| Compound | Symmetry | Case | Functional | Remark | Result |
|---|---|---|---|---|---|
| non-crystalline InGaZnO4 | - | Zn atom (bonded to 5 O; to 4 O without the defect; 2.70 Å from the defect) at interstitial H (charge -1; as a hydroxyl; nearest metals Zn at 2.4 Å, Ga at 2.4 Å, Zn at 2.7 Å, In at 3.1 Å and In at 3.3 Å) | LAK on r2SCAN geometries | such values missed their lab check; a learned potential made the glass; metals trap two of the electrons, and in HSE06 such forms are almost never as stable as charge +1; includes a lasting rearrangement of the glass | ⁶⁷Zn quadrupole coupling C_Q (eQV_zz/h) -29.3 MHz |
| dissociative ionization of gaseous Re(OH)4 by electron impact to give Re(OH)3 + OH⁺ + 2 e⁻ | - | - | PBE0-D3(BJ)//ωB97X-D3(BJ) | not checked against measurements | minimum energy thermochemically required for the reaction at 0 K 16.24 eV |
| a free-standing (011) film of 12 cation layers cut from polar orthorhombic (Pca21) ZrO2 | - | polar axis c, with 1 × (OH⁻ added on the positive face and H⁺ added on the negative face) per 38 Å² cell | LDA on r2SCAN+rVV10 geometries | not checked against measurements; sensitive to the arrangement of H | ΔE_vac (P+ surface minus P− surface) 1.04 eV |
| Ru(0001) fully covered with fcc-site H | - | O atom (bonded to N) of intact adsorbed NO, coverage 0.99 per nm² | r2SCAN ΔSCF on r2SCAN+rVV10 geometries | not checked against measurements; a bond of the surface opens | work-function-corrected O 1s binding energy shift vs. O with 2 bonded H neighbours in H2O vapour (Φ of the adsorbate-free surface added) -4.45 eV; initial-state (IS) shift of the O 1s core-electron binding energy from that of O attached to 2 H in gaseous H2O, corrected by adding the adsorbate-free surface's work function 1.62 eV; core-hole relaxation component of the oxygen 1s binding energy shift relative to O bonded to 2 H in an isolated H2O molecule, vacuum-aligned by adding the work function of the adsorbate-free slab -6.07 eV |
| Cl in place of one Ni atom in the top plane of the Ni-terminated δ-Ni2Si(100) surface | - | axes b < a < c, Cl relaxes off the site | rev-vdW-DF2 | this method missed its lab check on pure metals; metastable, as the impurity lies lower away from the site; reference state: metastable, as a structure with a displaced host atom lies lower | E_seg (vs. equivalent site 4.4 Å deep, negative when this site is preferred) -5.36 eV |
| Mo(110), with half a layer of O in threefold hollows (2×1) | - | surface O atom (bonded to 3 Mo, and to Hf of the adsorbate; 0.1 Å above the adsorbate-free surface's top heavy atom; one of 2 alike) beside intact adsorbed Hf(OMe)4, coverage 0.89 per nm² | r2SCAN on r2SCAN+rVV10 geometries | - | ground-state q_Bader(O) -1.18 e; O Bader charge (core-hole state, incl. hole charge) -0.79 e; spread of the O 1s initial-state shifts across like atoms (highest minus lowest) 0.06 eV |
| magnesium–thallium neutral-atom pair in isolation | - | lowest electronic state found, positive if the Tl end is positive | scalar-relativistic r2SCAN | - | dipole moment at R = 1.2 Å -0.80 D; dipole moment at R = 1.3 Å -0.80 D; dipole moment at R = 1.4 Å -0.86 D; dipole moment at R = 1.5 Å -0.95 D; dipole moment at R = 1.6 Å -1.07 D; dipole moment at R = 1.8 Å -1.33 D |
| TiN(001)/amorphous HfO2/TiN(001) with an excess of 5.2 O atoms nm⁻² | - | Hf atom (bonded to 7 O at 2.09 to 2.23 Å and 1 N at 2.66 Å; 2.6 Å into the amorphous HfO2 from the electrode's outer plane) in a stack | LAK ΔSCF on r2SCAN geometries | atoms' shifts narrowly missed their lab check; one small model of the interface; the stack has a lower, rebuilt form; the shift's zero is unsure by a few tenths of an eV; the frozen core made Hf's shifts 21% too large in test molecules | Hf 4f CLS vs. mean BE in a-HfO2 at 3–5.5 Å from the metal -0.04 eV |
| wurtzite GaN with Gd on 33.3% of the cation sites | - | (0001) film at +1% biaxial strain, one quasi-random Ga32Gd16N48 cell | r2SCAN+rVV10 | - | cell volume normalized per cation site 27.13 Å³; c-to-a ratio 1.541; ⟨u⟩ 0.3920; mean biaxial stress (tension positive) 2.2 GPa |
| hydrogen-terminated silicon (100)-(2×1) with one hydrogen atom at each end of every dimer | - | band of the Si-Cl stretch of Cl bonded to Si (mixed with the motion of the slab's own bonds; one mode per cell) at the reacting site after the step Si-H* + HfCl4 → Si-Cl* + HfHCl3, 1.2 nm² cell | r2SCAN+rVV10 | the product may have lower forms | harmonic vibrational frequency 523 1/cm |
| phosphorus–antimony neutral-atom pair in isolation | - | lowest electronic state found, relative to the separate atoms | scalar-relativistic CCSD(T) | not checked against measurements | pair interaction energy at an interatomic distance of 0.25 Å 8130.9 eV; pair interaction energy at an interatomic distance of 0.3 Å 5429.4 eV; pair interaction energy at an interatomic distance of 0.35 Å 3750.1 eV; pair interaction energy at an interatomic distance of 0.45 Å 1907.4 eV; pair interaction energy at an interatomic distance of 0.5 Å 1418.6 eV; pair interaction energy at an interatomic distance of 0.6 Å 840.3 eV |
| amorphous Ga-Zn oxide (Ga:Zn = 1:5) | - | Ga atom (bonded to 4 O; 4.00 Å from the defect) at an O vacancy holding one H (charge +1; as H on metal; the missing O was bonded to 1 Ga and 2 Zn; nearest metals Ga at 1.9 Å, Zn at 2.0 Å, Zn at 2.6 Å, Zn at 2.8 Å and Zn at 2.9 Å) | HSE06 on r2SCAN geometries | such values missed their lab check; a learned potential made the glass; includes a lasting rearrangement of the glass | NQCC C_Q for Ga-71 -20.2 MHz |
| (111) face of bare copper | - | ordered monolayer of the alcohol C18H38O (R-OH → RO* + ½ H2, R = octadecyl) | optB88-vdW on rev-vdW-DF2 geometries | not checked against measurements; a small difference, which magnifies errors | reaction energy per additional molecule as coverage goes from 3.64 to 4.55 nm⁻² (negative if favourable) -2.5 eV; reaction energy per additional molecule as coverage goes from 4.55 to 5.21 nm⁻² (negative if favourable) -1.4 eV |
| tantalum–bismuth neutral-atom pair in isolation | - | lowest electronic state found, relative to the separate atoms | scalar-relativistic MP2 | not checked against measurements | pair interaction energy at an interatomic distance of 1 Å 351.2 eV; pair interaction energy at an interatomic distance of 1.1 Å 226.8 eV |
| amorphous In-Ga-Zn oxide (In:Ga:Zn = 3:1:2) | - | O atom (bonded to 4 In at 2.20 to 2.39 Å), defect-free, quenched sample 7 | HSE06 on r2SCAN geometries | such values missed their lab check; a learned potential made the glass | ¹⁷O quadrupolar coupling constant C_Q 3.70 MHz |
| hexafluorobutadiene adsorbed on hydroxylated bixbyite Y2O3(111), with 3.1 bridging OH per nm² | - | coverage 0.52 per nm², intact | r2SCAN+rVV10 | at best metastable, as a reacted form is lower in r2SCAN+rVV10 | closest bonding distance of adsorbate C to surface Y 2.61 angstrom; closest bonding distance of adsorbate F to surface Y 2.51 angstrom; closest bonding distance of adsorbate C to surface O 1.33 angstrom; shortest donor-H-to-acceptor distance in O-H···F hydrogen bonds from the surface 1.95 angstrom; largest Δr(C–C) upon adsorption 0.187 angstrom; largest change in C-F bond length on adsorption 0.161 angstrom |
| cyclo[CCCH2CH2CHCHCH2CH]* + * → cyclo[CCCH2CH2CCHCH2CH]* + H* over Rh(211) | - | - | r2SCAN+rVV10//rev-vdW-DF2 | not checked against measurements; the slab's lower magnetic state isn't used | reaction energy with each species adsorbed separately 0.29 eV |
| Al(100) slab, initially bare, with Cl surface coverage of 18.9 atoms per square nanometre | - | reaction HCl(g) → Cl(surface) + 1/2 H2(g), 1.27 nm² cell | r2SCAN+rVV10 | this method missed its lab check; a rebuilt layer, which a real surface needn't reach | coverage-averaged reaction energy, 0 → this coverage -1.31 eV |
| t-HfO2 (112) slab in vacuum (P42/nmc, 8 cation layers) | - | indexed on a 3.6 × 3.6 × 5.2 Å cell, with 1 × (O replaced by 2 F) on each face per 36 Å² cell | r2SCAN+rVV10 | not checked against measurements; it may have no barrier to the lower form; only metastable | surface stress along the 5.04 Å cell edge (tensile positive) -2.28 N/m; surface stress σs perpendicular to the 5.04 Å cell vector (negative if compressive) 3.69 N/m; absolute value of the shear surface stress τxy with x parallel to the 5.04 Å lattice vector 1.03 N/m |
| a shorted capacitor of tetragonal (P4mm) PbTiO3 (001) between Pt(001) electrodes | - | 17 cation planes thick, ending in TiO2, fcc Pt strained to fit the film, abrupt single-domain model, with Hf in place of all the outermost cations at its top interface, polarized toward the top interface | LDA on r2SCAN+rVV10 geometries | not checked against measurements | out-of-plane electric field E_film (negative if opposed to the polarization P) 1.6 MV/cm |
| atomic F adsorbed on amorphous Ta2O5 with 4.7 OH per nm² | - | coverage 0.79 per nm² | RPBE-D3//r2SCAN+rVV10 | not checked against measurements; one small patch, and a learned potential made the glass; the surface is metastable, as it has a lower form | adsorption energy (negative if bound) -2.51 eV; energy of adsorption from half an isolated F2 molecule -1.53 eV |
| amorphous gallium zinc oxide with an atomic Ga:Zn ratio of 2:1 | - | H atom (neighbours Ga at 1.55 Å (which has 3 O); nearest O at 2.64 and 2.69 Å; H at 2.20 Å) at an O vacancy holding two H (charge 0; as two H on metals; the missing O was bonded to 3 Ga; nearest metals Ga at 1.9 Å, Ga at 2.0 Å, Ga at 2.4 Å, Ga at 3.3 Å and Ga at 3.4 Å) | r2SCAN meta-GGA | such values missed their lab check, which had only other elements; a learned potential made the glass | NQCC C_Q for ²H 0.077 MHz; asymmetry ηQ of the quadrupole coupling tensor 0.10 |
| bixbyite indium oxide | Ia-3, #206 | pair made of an oxygen vacancy and an oxygen vacancy (V_O–V_O), net spin 1 μB at charge +3 and 0 μB at charge +2, in a metastable form at charge +3 | HISS | one charge is never the lowest (negative U); the pair isn't bound at some charges; the host also self-traps holes; such values missed their lab check | vertical emission energy for radiative hole capture at charge state +2 1.03 eV; vertical excitation energy from the VBM to the defect level, initial charge state +3 2.59 eV |
| Mo4 adsorbed on single-layer 1T-SnS2 | - | lowest form found, unreacted with the surface | HSE06+D3(BJ)//r2SCAN+rVV10 | the same calculation in r2SCAN+rVV10 missed its lab check; rests on an intact structure that is metastable against reacting with the surface | Eb = [n E_adatom/slab − E_cluster/slab − (n − 1) E_slab]/n 0.07 eV; cohesive energy per atom of the adsorbed cluster, including its bonding to the surface, vs. free atoms (positive = bound) 3.90 eV; energy to split into supported clusters of 2 and 2 atoms 2.63 eV |
| non-crystalline In–Ga–Zn oxide with [In]:[Ga]:[Zn] = 1:4:1 | - | O atom (bonded to 2 Ga and 1 Zn; 2.93 Å from the defect) at an O vacancy holding two H (charge 0; as two H on metals; the missing O was bonded to 3 Ga; nearest metals Ga at 1.8 Å, Ga at 2.0 Å, Ga at 2.4 Å, Ga at 2.8 Å and Zn at 3.2 Å) | r2SCAN meta-GGA | such values missed their lab check; a learned potential made the glass | ¹⁷O quadrupolar coupling constant C_Q 4.33 MHz; asymmetry ηQ of the quadrupole coupling tensor 0.78 |
| amorphous In-Ga-Zn oxide (In:Ga:Zn = 2:1:1) | - | Ga atom (bonded to 4 O at 1.85 to 1.97 Å), defect-free, quenched sample 7 | HSE06 on r2SCAN geometries | such values missed their lab check; a learned potential made the glass | NQCC C_Q for Ga-71 30.1 MHz |
| interstitial B atom in a stack of amorphous SiO2 between two Ru(0001) electrodes, with 1.1 excess O atoms per nm² | - | 1.4 Å from the electrode's outer plane at interface 1, 10.5×10¹³ per cm² | r2SCAN meta-GGA | one site in one model | defect-induced gain in Bader electrons of the electrode 0.55; nearest-neighbor distance of the B atom, to O 1.36 angstrom; net Bader charge of the B atom 0.83 e |
| hydroxylated α-Al2O3(0001), with 15.3 bridging OH per nm² | - | band of the O-H stretch of OH bonded to two Al (the lower in wavenumber of 2 such; one mode per cell) at the reacting site before the step O-H* + SiMe3(NMe2) → O-SiMe3* + HNMe2, 1.4 nm² cell | r2SCAN+rVV10 | such values missed their lab check in r2SCAN+rVV10 | harmonic vibrational frequency 3806 1/cm; anharmonic wavenumber estimated from a Morse potential 3619 1/cm; harmonic band position after H → D exchange 2769 1/cm |
| amorphous In-Ga-Zn oxide (In:Ga:Zn = 4:2:3) | - | O atom (bonded to 2 In and 1 Ga; 3.29 Å from the defect) at interstitial H (charge -1; as H on metal; nearest metals In at 2.0 Å, In at 2.0 Å, In at 2.3 Å, Zn at 3.0 Å and Zn at 3.0 Å) | r2SCAN meta-GGA | such values missed their lab check; a learned potential made the glass; usually not the lowest form at this charge; includes a lasting rearrangement of the glass | ¹⁷O quadrupolar coupling constant C_Q 4.18 MHz; asymmetry ηQ of the quadrupole coupling tensor 0.53 |
| bare W(110) | - | reaction Hf(OtBu)4 → C16H35HfO4* + H* (by C-H scission; Hf(OtBu)4 = tetrakis(tert-butoxo)hafnium) at a full inhibitor layer of trimethoxy(propyl)silane (bound by Si(nPr)(OMe)3 → SiC5H13O2* + CH2O* + ½ H2; 2.0 per nm²), 1.48 nm² cell | rev-vdW-DF2//r2SCAN+rVV10 | not checked against measurements; an unconfirmed saddle; the inhibitors move aside, over an unknown barrier | ETS − E(separated reactants) 1.22 eV; reaction barrier from the adsorbed state 2.12 eV; shift of the transition-state energy by the inhibitor, inhibited less uninhibited surface, each at its best site 3.44 eV |
| the aqueous cleavage of the Si-O bond of Si(OH)3-OSiH3 (a cluster model of SiO2) by HF | - | 4 further explicit waters, etchant at 1 mol/L, associative path | ωB97M-V/SMD//B3LYP-D4 | this method missed its lab check | ΔGRC relative to isolated reactants (T = 25 °C) 19.9 kJ/mol; relative Gibbs energy of TS1 (Si-F formation, 25 °C, separated reactants taken as zero) 58.1 kJ/mol; ΔG of the first intermediate (adduct) vs. separated reactants at 25 °C 41.4 kJ/mol; Gibbs free energy of the second intermediate (adduct) relative to the separated reactants at 25 °C 39.6 kJ/mol; ΔG(separated reactants → product complex) at 25 °C 12.5 kJ/mol |
| interstitial C at the RuAl(110)/Ti-terminated TiN(111) interface | - | one solute atom per 1.64 nm², matched at 13:21 surface cells, rotated by 11.3°, TiN strained by 1.7% and -1.2% | r2SCAN meta-GGA | not checked against measurements; an idealized interface, with no sites tried inside the TiN; the conductor would break within itself first | E_seg,FS (interstitial site in bulk RuAl, solute on the RuAl fracture surface, negative if favourable) -1.05 eV |